First-principles data

When a random solid solution of Sc₂Te₀.₃₁₂Se₂.₆₈₈ [Fddd, no. 70] is calculated with r2SCAN+rVV10, the atomic volume is 24 Å³ per atom.